DFT results

Si₂H₆ adsorbed on the Mo(110) surface precovered with 8.9 × 10^14 Cl atoms/cm², A = 1.12 nm² by optB88-vdW//rev-vdW-DF2 (remark: a rough estimate, and no saddle) -> penetration barrier through the adlayer, relative to the gas-phase molecule 0.53 eV
Cu(acac)2 adsorbed on Al-terminated θ-CuAl2(001) precovered with 5.5 C2H5 per nm², 1.83 nm² cell, acac: acetylacetonate by rev-vdW-DF2 (remark: a rough estimate, and no saddle) -> penetration barrier through the adlayer, relative to the gas-phase molecule 0.35 eV
Ru(acac)2(CO)2 adsorbed on Ru(0001) precovered with 1.9 acac per nm², 1.59 nm² cell, acac: acetylacetonate by RPBE//rev-vdW-DF2 (remark: a rough estimate, and no saddle) -> penetration barrier through the adlayer, relative to the gas-phase molecule 0.37 eV
Ni(dmap)2 adsorbed on Ni-terminated δ-Ni2Si(100) (axes b < a < c) precovered with 5.1 I per nm², 1.57 nm² cell, dmap: 1-dimethylamino-2-propoxide by RPBE//rev-vdW-DF2 (remark: a rough estimate, and no saddle) -> penetration barrier through the adlayer, relative to the gas-phase molecule 4.03 eV
Al(C2H5)3 adsorbed on Al/Ni-terminated NiAl(110) precovered with 5.3 C2H5 per nm², 0.94 nm² cell by r²SCAN+rVV10//rev-vdW-DF2 (remark: a rough estimate, and no saddle) -> penetration barrier through the adlayer, relative to the gas-phase molecule 0.62 eV
Si₂H₆ adsorbed on a silicon-terminated C54 TiSi₂(111) surface already carrying 4.4 CH₃CH(CH₃)O per square nanometer, A = 1.36 nm² by r²SCAN+rVV10//rev-vdW-DF2 (remark: the search may have missed a lower arrangement of the layer; a rough estimate, and no saddle) -> penetration barrier through the adlayer, relative to the gas-phase molecule 0.19 eV
Ir(acac)(CO)2 adsorbed on Ir(111) precovered with 6.2 CH3 per nm², 1.61 nm² cell, acac: acetylacetonate by RPBE//rev-vdW-DF2 (remark: a rough estimate, and no saddle; the path's top lies elsewhere) -> penetration barrier through the adlayer, relative to the gas-phase molecule 2.26 eV